DFT results

Br5IIn2K2 (P1) by r2SCAN meta-GGA => calculated band gap 1.5 eV
kesterite Cu2GeSe4Zn by optB88-vdW (remark: doubtful: it includes the strain energy of another functional's geometry) => energy of formation -0.3 eV per atom
C20H20S2 (P-1) by r2SCAN+D3(BJ) (remark: doubtful) => hole mass (harmonic mean over directions) 3.865 m_e
Gd3MgCd12 (P-6m2) by DFT (PBEsol) => density 8.516 g/cm³, mean distance to the nearest neighbour 3.042 Å, lattice constant a 6.508 Å, lattice constant c 9.810 Å, mean distance from the Mg site to its 12 nearest neighbours 3.154 Å